We ran r2SCAN+rVV10 on tetragonal Ni4HfAs4 (I4/mmm, no. 139) and found that its density is 8.30 g/cm³, its energy above competing phases is 311 meV/atom, its cohesive energy is 4.50 eV/atom and its states at Fermi level is 0.62 per eV per atom.
When triclinic BiB2Se6 (P-1, no. 2) is calculated with r2SCAN+rVV10, the volume is 27 Å³ per atom.